Calculated properties

Crystal & Case & Functional & Remark & Shortest Al–N bond [angstrom] & Maximum bond distance r_max(Al–N) [angstrom] & Aluminum–carbon bond distance to the adsorbate [angstrom] \\
\hline
bare AlN(10-10) & surface Al atom (bonded to 3 N, and to C of the adsorbate; 0.1 Å above the adsorbate-free surface's top heavy atom; one of 2 alike) beside reacted InMe3 (split into CH3In (on N) and 2 × CH3 (on Al)), coverage 1.08 per nm² & r2SCAN+rVV10 & other products may be lower & 1.89 & 1.92 & 2.01 \\